When the gas-phase reaction Hf(vinyl)(NMe2)3 → Hf(NMe2)3 + vinyl is calculated with a collision-limit estimate on ωB97M(2)//PBE0-D3(BJ) (remark: not checked against measurements), the log10 of the upper limit to the high-pressure-limit rate constant (s⁻¹) at 200 °C is -23.0, the log10 of the upper limit to the high-pressure-limit rate constant (s⁻¹) at 300 °C is -15.7 and the log10 of the upper limit to the high-pressure-limit rate constant (s⁻¹) at 400 °C is -10.6.
We ran a collision-limit estimate on ωB97M(2)//PBE0-D3(BJ) on the gas-phase reaction PdMe2(tmeda) → PdMe2 + tmeda (tmeda: tetramethylethylenediamine) (remark: not checked against measurements) and found that its log10 of the upper limit to the high-pressure-limit rate constant (s⁻¹) at 200 °C is -1.5, its log10 of the upper limit to the high-pressure-limit rate constant (s⁻¹) at 300 °C is 2.2 and its log10 of the upper limit to the high-pressure-limit rate constant (s⁻¹) at 400 °C is 4.8.
When the gas-phase reaction ZnMe2(py) → ZnMe2 + pyridine (py: pyridine) is calculated with a collision-limit estimate on PBE0-D3(BJ) (remark: not checked against measurements; at the collision or kT/h limit), the log10 of the upper limit to the high-pressure-limit rate constant (s⁻¹) at 200 °C is 13.0.
When the gas-phase reaction In(NEtMe) → In + NEtMe is calculated with a collision-limit estimate on ωB97M-V//PBE0-D3(BJ) (remark: not checked against measurements; spin-orbit coupling is treated only roughly), the log10 of the upper limit to the high-pressure-limit rate constant (s⁻¹) at 200 °C is -9.7, the log10 of the upper limit to the high-pressure-limit rate constant (s⁻¹) at 300 °C is -5.1 and the log10 of the upper limit to the high-pressure-limit rate constant (s⁻¹) at 400 °C is -1.9.
We ran a collision-limit estimate on r2SCAN-D4//PBE0-D3(BJ) on the gas-phase reaction Ge(NMe2)2(OH)2 → Ge(NMe2)2(OH) + OH (remark: not checked against measurements) and found that its log10 of the upper limit to the high-pressure-limit rate constant (s⁻¹) at 200 °C is -25.7, its log10 of the upper limit to the high-pressure-limit rate constant (s⁻¹) at 300 °C is -17.9 and its log10 of the upper limit to the high-pressure-limit rate constant (s⁻¹) at 400 °C is -12.5.
When the gas-phase reaction BiBr3 → BiBr2 + Br is calculated with a collision-limit estimate on ωB97M-V//PBE0-D3(BJ) (remark: not checked against measurements), the log10 of the upper limit to the high-pressure-limit rate constant (s⁻¹) at 200 °C is -8.5, the log10 of the upper limit to the high-pressure-limit rate constant (s⁻¹) at 300 °C is -4.0 and the log10 of the upper limit to the high-pressure-limit rate constant (s⁻¹) at 400 °C is -0.9.
When the gas-phase reaction AlCl2(StBu) → AlCl2 + StBu is calculated with a collision-limit estimate on PBE0-D3(BJ) (remark: not checked against measurements), the log10 of the upper limit to the high-pressure-limit rate constant (s⁻¹) at 200 °C is -20.4, the log10 of the upper limit to the high-pressure-limit rate constant (s⁻¹) at 300 °C is -13.4 and the log10 of the upper limit to the high-pressure-limit rate constant (s⁻¹) at 400 °C is -8.5.
When the gas-phase reaction Mo(Me-amd)3 → Mo(Me-amd)2 + Me-amd (Me-amd: N,N'-dimethylacetamidinato) is calculated with a collision-limit estimate on PBE0-D3(BJ) (remark: not checked against measurements), the log10 of the upper limit to the high-pressure-limit rate constant (s⁻¹) at 200 °C is -16.6, the log10 of the upper limit to the high-pressure-limit rate constant (s⁻¹) at 300 °C is -10.2 and the log10 of the upper limit to the high-pressure-limit rate constant (s⁻¹) at 400 °C is -5.7.